Computed values

HSE06 predicts that BeZnSi2As4 (space group I-42m) has a computed least direct gap of 1.32 eV, a density of 4.44 g/cm³ and an energy above competing phases of 31 meV/atom.
HSE06 gives ZnAl2Se2S2 (space group C2) a computed least direct gap of 3.57 eV, a computed band gap with spin-orbit coupling of 3.46 eV, a density of 3.56 g/cm³ and an energy above competing phases of 13 meV/atom.
r2SCANh predicts that BaPb(BO3)2 (space group R-3) has a computed least direct gap of 4.00 eV, a density of 5.65 g/cm³ and an energy above competing phases of -3 meV/atom.
HSE06 predicts that Cs2IrOCl5 (space group I4mm) has a computed least direct gap of 2.71 eV.